Simulation summary

## the reaction Hf(N(CH3)2)3(Cp)* → Hf(N(CH3)2)2(Cp)* + N(CH3)2* on Si-terminated HfSi(210) (axes b < c < a)
optB88-vdW//rev-vdW-DF2 results
remark: the same calculation in rev-vdW-DF2 missed its lab check; DFT didn't follow the whole path
activation barrier from the adsorbed reactant: 0.37 eV
energy of the transition state relative to the gas-phase reactant: -1.39 eV

## Si₃H₈(ads) → SiH₃SiH₂(ads) + SiH₃(ads) on the Si-terminated (110) surface of Mo₃Si at a PF₃ precoverage of 3.7 nm⁻², surface cell area 1.35 nm²
optB88-vdW//rev-vdW-DF2 results
remark: the same calculation in rev-vdW-DF2 missed its lab check on clean surfaces' barriers; the layer rearranges into a higher form than its reference, and a lower one may exist
activation barrier from the adsorbed reactant: 1.17 eV
reverse activation barrier from the separately adsorbed products: 1.57 eV
energy of the transition state relative to the gas-phase reactant: -0.14 eV
energy of the transition state less that on the clean surface, both relative to the gas: 1.38 eV

## elementary step *CH₃C(CH₂)CH₃ → *CH₃C(CH)CH₃ + *H on tetragonal-phase MoSi₂(110) with mixed Mo/Si termination
RPBE//rev-vdW-DF2 results
remark: the reactant is unbound in this method, so this means little
activation barrier from the adsorbed reactant: 0.61 eV

## bond scission in CH₃OH* to give CH₃* and OH* on Mo(110) with a pre-existing (CH₃)₃CN adlayer of density 2.9 nm⁻², surface cell area 1.75 nm²
optB88-vdW//rev-vdW-DF2 results
remark: the same calculation in rev-vdW-DF2 missed its lab check on clean surfaces' barriers; a structure isn't fully relaxed; a lower path, on which other bonds change too, may exist
activation barrier from the adsorbed reactant: 1.12 eV
reverse activation barrier from the separately adsorbed products: 3.18 eV
energy of the transition state relative to the gas-phase reactant: 0.57 eV

## reaction Hf(NH2)Cp2Cl* → HfCp2(NH)Cl* + H* on Hf/N-terminated HfN(100)
RPBE//rev-vdW-DF2 results
activation barrier from the adsorbed reactant: 1.32 eV

## the reaction CCHCH2CHC* → CCHCHCHC* + H* on Pt(111)
optB88-vdW//rev-vdW-DF2 results
remark: the same calculation in rev-vdW-DF2 missed its lab check
activation barrier from the adsorbed reactant: 1.19 eV

## adsorbed HCHO → adsorbed CH₂ + adsorbed O on Rh(111) bearing 2.5 Me-amd ligands per nm², 1.57 nm² cell, Me-amd: N,N'-dimethylacetamidinate
r²SCAN+rVV10//rev-vdW-DF2 results
remark: the same calculation in rev-vdW-DF2 missed its lab check on clean surfaces' barriers; the slab's lower magnetic state isn't used
activation barrier from the adsorbed reactant: 1.20 eV
reverse activation barrier from the separately adsorbed products: 1.51 eV

## reaction Cu(hfac)(vtms)* → Cu(vtms)* + hfac* on Al-terminated θ-CuAl2(001) precovered with 1.6 hfac per nm², 1.83 nm² cell, hfac: hexafluoroacetylacetonate, vtms: vinyltrimethylsilane, SiC5H12
r²SCAN+rVV10//rev-vdW-DF2 results
remark: the same calculation in rev-vdW-DF2 missed its lab check on clean surfaces' barriers; the surface itself rearranges; the layer rearranges into a higher form than its reference, and a lower one may exist
activation barrier from the adsorbed reactant: 1.11 eV

## AlCl₃I* → AlCl₃* + I* step on the (001) face of Al/Cu-terminated η2-CuAl, indexed with b < c < a
RPBE//rev-vdW-DF2 results
activation barrier from the adsorbed reactant: 0.09 eV

## the reaction H2O* → OH* + H* on Ru(0001) precovered with 2.5 acac per nm², 1.59 nm² cell, acac: acetylacetonate
optB88-vdW//rev-vdW-DF2 results
remark: the same calculation in rev-vdW-DF2 missed its lab check on clean surfaces' barriers
activation barrier from the adsorbed reactant: 1.29 eV
reverse activation barrier from the separately adsorbed products: 1.37 eV

## reaction (Cp)* → cyclo[CCHCHCHCH]* + H* on Si-terminated NiSi2(111) precovered with 5.2 CH3 per nm², surface cell area 1.15 nm²
r²SCAN+rVV10//rev-vdW-DF2 results
remark: the same calculation in rev-vdW-DF2 missed its lab check on clean surfaces' barriers
activation barrier from the adsorbed reactant: 1.14 eV
reverse activation barrier from the separately adsorbed products: 1.30 eV
energy of the transition state less that on the clean surface, both relative to the gas: 0.48 eV

## the reaction Si2H6* → 2 SiH3* on Ni/Si-terminated NiSi(111) precovered with 1.9 acac per nm², 1.54 nm² cell, acac: acetylacetonate
optB88-vdW//rev-vdW-DF2 results
remark: the same calculation in rev-vdW-DF2 missed its lab check on clean surfaces' barriers; the path may rise further; only an estimate, as no saddle converged
activation barrier from the adsorbed reactant: 0.62 eV
reverse activation barrier from the separately adsorbed products: 1.73 eV
energy of the transition state relative to the gas-phase reactant: 0.03 eV